Crystal, Space group, Theory, Result
Cs1 Cu1 K2 Si4, #40, DFT-PBEsol, net magnetic moment 0.0 μB/atom
O5 Re1 Tl3, #107, DFT (r2SCAN), density-of-states mass of the electrons 4.25 mₑ; electron mass in the lightest direction 1.27 mₑ; electron mass in the heaviest direction 3.92 mₑ; electrons' distance to the next band at their edge 1.18 eV; density-of-states mass of the holes 2.31 mₑ; hole mass in the lightest direction 1.08 mₑ
Ag1 Ge2 Na5 S7, #15, DFT (r2SCAN), calculated least direct gap 2.30 eV
P2 Pt6 Sr1, #205, DFT (r2SCAN), "lowest optical vibration 52 cm⁻¹; highest vibration at Γ, without the longitudinal shift 442 cm⁻¹; frequency of Sr in step with its own copies 121 cm⁻¹"